DFT results

Task: estimate the B3LYP-D4/C-PCM result for the second transition state in the aqueous cleavage of the Si-O bond of Si(OH)3-OSi(NH2)3 (a cluster model of silicon oxynitride) by water (helped by H3PO4) (3 further explicit waters, etchant at 1 mol/L, associative path; at this point: 2 H transfers).
Answer: Si-O distance (bond to the leaving group) 1.907 Å and magnitude of the imaginary frequency 523 cm-1

Task: estimate the B3LYP-D4/C-PCM result for the third intermediate in the aqueous cleavage of the Si-O bond of Si(NH2)3-OSiH3 (a cluster model of silicon oxynitride) by HO2⁻ (keeping its O-O bond) (3 further explicit waters, etchant at 1 mol/L, associative path; at this point: adduct).
Answer: Si-O distance (bond to the leaving group) 1.772 Å